Computed values

With HSE06 on r2SCAN geometries, we obtain for an O atom (bonded to 1 In, 1 Ga and 2 Zn at 1.91 to 2.12 Å) in amorphous In-Ga-Zn-O (In:Ga:Zn = 1:1:2) (defect-free quenched configuration #3) (remark: such values missed their lab check; a learned potential made the glass) a NQCC C_Q for ¹⁷O of 2.33 MHz.
Calculations on an O atom (bonded to 2 In and 2 Zn; 2.69 Å from the defect) at an O vacancy holding one H (charge -1; as H on metal; the missing O was bonded to 1 In, 1 Ga and 2 Zn; nearest metals Zn at 1.7 Å, Zn at 1.8 Å, Ga at 1.8 Å, In at 2.6 Å and Zn at 3.3 Å) in amorphous phase of InGaZnO4 (270 K/ps quench) with DFT-r2SCAN (remark: such values missed their lab check; a learned potential made the glass; it may ionize in a larger cell; metals trap two of the electrons, and in HSE06 such forms are almost never as stable as charge +1) yield a NQCC C_Q for ¹⁷O of 2.91 MHz and a η (EFG) of 0.05.
Calculations on an O atom (bonded to 1 Ga and 2 Zn; 3.48 Å from the defect) at an O vacancy (charge +2; the missing O was bonded to 1 Ga and 3 Zn; nearest metals Zn at 2.1 Å, Ga at 2.3 Å, Zn at 2.5 Å, Zn at 2.6 Å and Zn at 3.1 Å) in amorphous In-Ga-Zn oxide (In:Ga:Zn = 1:3:6) with DFT-r2SCAN (remark: such values missed their lab check; a learned potential made the glass; includes a lasting rearrangement of the glass) yield a NQCC C_Q for ¹⁷O of 5.41 MHz and a η (EFG) of 0.63.
Calculations on an O atom (bonded to 1 In and 2 Ga at 1.83 to 2.23 Å) in amorphous indium gallium oxide with an atomic In:Ga ratio of 1:5 (defect-free quenched configuration #2) with DFT-r2SCAN (remark: such values missed their lab check; a learned potential made the glass) yield a NQCC C_Q for ¹⁷O of 4.70 MHz and a η (EFG) of 0.30.
Calculations on an O atom (bonded to 2 In and 1 Zn; 3.72 Å from the defect) at interstitial H (charge +1; as a hydroxyl; nearest metals Zn at 2.4 Å, In at 2.5 Å, In at 2.6 Å, In at 2.7 Å and In at 2.7 Å) in amorphous In-Ga-Zn-O (In:Ga:Zn = 4:1:1) with HSE06 on r2SCAN geometries (remark: such values missed their lab check; a learned potential made the glass) yield a NQCC C_Q for ¹⁷O of 4.68 MHz.
With HSE06 on r2SCAN geometries, we obtain for an O atom (of a hydroxyl; neighbours Zn at 1.99 Å (which has 4 O), In at 2.23 Å (6 O), In at 2.35 Å (7 O); H at 0.969 Å; 0.97 Å from the defect) at interstitial H (charge -1; as a hydroxyl; nearest metals Zn at 2.3 Å, In at 2.6 Å, In at 2.7 Å, In at 3.0 Å and In at 3.0 Å) in amorphous In-Ga-Zn oxide (In:Ga:Zn = 2:1:1) (remark: such values missed their lab check; a learned potential made the glass; it may ionize in a larger cell; metals trap two of the electrons, and in HSE06 such forms are almost never as stable as charge +1) a NQCC C_Q for ¹⁷O of -6.88 MHz and a η (EFG) of 0.44.
With LAK on r2SCAN geometries, we obtain for an O atom (bonded to 3 In and 1 Ga; 3.94 Å from the defect) at interstitial H (charge +1; as a hydroxyl; nearest metals Ga at 2.5 Å, Zn at 2.5 Å, Zn at 2.6 Å, Zn at 2.7 Å and In at 2.8 Å) in amorphous In-Ga-Zn-O (In:Ga:Zn = 1:1:4) (remark: such values missed their lab check; a learned potential made the glass) a NQCC C_Q for ¹⁷O of 2.04 MHz.
With r2SCAN with semicore states, we obtain for an O atom (bonded to 2 Ga and 1 Zn at 1.83 to 2.06 Å) in amorphous In-Ga-Zn-O (In:Ga:Zn = 2:3:1) (defect-free quenched configuration #1) (remark: such values missed their lab check; a learned potential made the glass) a NQCC C_Q for ¹⁷O of 5.56 MHz.
With DFT-r2SCAN, we obtain for an O atom (bonded to 2 Ga and 2 Zn; 2.65 Å from the defect) at interstitial H (charge -1; as H on metal; nearest metals Zn at 1.7 Å, Zn at 1.8 Å, Zn at 1.9 Å, Ga at 3.1 Å and Ga at 3.5 Å) in amorphous gallium zinc oxide with an atomic Ga:Zn ratio of 2:1 (remark: such values missed their lab check; a learned potential made the glass; usually not the lowest form at this charge; includes a lasting rearrangement of the glass) a NQCC C_Q for ¹⁷O of -3.63 MHz and a η (EFG) of 0.43.
Calculations on an O atom (bonded to 2 Ga and 1 Zn; 2.58 Å from the defect) at an O vacancy (charge 0; the missing O was bonded to 2 Ga and 1 Zn; nearest metals Ga at 1.5 Å, Ga at 1.8 Å, Zn at 2.7 Å, Ga at 3.4 Å and Zn at 3.5 Å) in amorphous In-Ga-Zn-O (In:Ga:Zn = 1:3:2) with DFT-r2SCAN (remark: such values missed their lab check; a learned potential made the glass) yield a NQCC C_Q for ¹⁷O of 4.75 MHz and a η (EFG) of 0.72.
With HSE06 on r2SCAN geometries, we obtain for an O atom (of a hydroxyl; neighbours Zn at 2.00 Å (which has 3 O), Zn at 2.01 Å (4 O), Zn at 2.02 Å (4 O); H at 1.021 Å; 1.02 Å from the defect) at interstitial H (charge -1; as a hydroxyl; nearest metals Zn at 2.4 Å, Zn at 2.5 Å, Zn at 2.5 Å, Zn at 2.6 Å and Zn at 2.7 Å) in amorphous In-Zn oxide (In:Zn = 1:5) (remark: such values missed their lab check; a learned potential made the glass; metals trap two of the electrons, and in HSE06 such forms are almost never as stable as charge +1; includes a lasting rearrangement of the glass; the sign means little, as η is near 1) a NQCC C_Q for ¹⁷O of 3.39 MHz and a η (EFG) of 0.70.
With HSE06 on r2SCAN geometries, we obtain for an O atom (bonded to 3 In; 3.00 Å from the defect) at an O vacancy holding one H (charge +1; as H on metal; the missing O was bonded to 3 In; nearest metals In at 2.0 Å, In at 2.2 Å, In at 2.5 Å, In at 3.2 Å and In at 3.7 Å) in a-In2O3 (remark: such values missed their lab check; a learned potential made the glass) a NQCC C_Q for ¹⁷O of 5.18 MHz.
Calculations on an O atom (bonded to 4 In at 2.10 to 2.36 Å) in amorphous In-Ga-Zn-O (In:Ga:Zn = 10:1:1) (defect-free quenched configuration #3) with r2SCAN with semicore states (remark: such values missed their lab check; a learned potential made the glass) yield a NQCC C_Q for ¹⁷O of -2.23 MHz.
Calculations on an O atom (bonded to 3 Ga; 2.96 Å from the defect) at an O vacancy holding two H (charge +2; as one H on metal and a hydroxyl; the missing O was bonded to 3 Ga; nearest metals Ga at 1.8 Å, Ga at 1.9 Å, Ga at 2.2 Å, Ga at 3.4 Å and Ga at 3.7 Å) in amorphous gallium zinc oxide with an atomic Ga:Zn ratio of 5:1 with LAK on r2SCAN geometries (remark: such values missed their lab check; a learned potential made the glass) yield a NQCC C_Q for ¹⁷O of 3.85 MHz.
With HSE06 on r2SCAN geometries, we obtain for an O atom (bonded to 3 In and 1 Zn; 2.55 Å from the defect) at an O vacancy holding two H (charge +2; as one H on metal and a hydroxyl; the missing O was bonded to 3 In and 1 Zn; nearest metals In at 2.0 Å, In at 2.5 Å, In at 2.6 Å, Zn at 2.6 Å and In at 3.6 Å) in amorphous In-Ga-Zn-O (In:Ga:Zn = 5:1:3) (remark: such values missed their lab check; a learned potential made the glass) a NQCC C_Q for ¹⁷O of 1.46 MHz.
With LAK on r2SCAN geometries, we obtain for an O atom (bonded to 2 In and 2 Zn; 2.94 Å from the defect) at an O vacancy (charge 0; the missing O was bonded to 2 Ga and 1 Zn; nearest metals Ga at 1.5 Å, Ga at 1.6 Å, Zn at 2.1 Å, Zn at 3.4 Å and Ga at 3.5 Å) in amorphous In-Ga-Zn oxide (In:Ga:Zn = 1:2:1) (remark: such values missed their lab check; a learned potential made the glass) a NQCC C_Q for ¹⁷O of 2.04 MHz.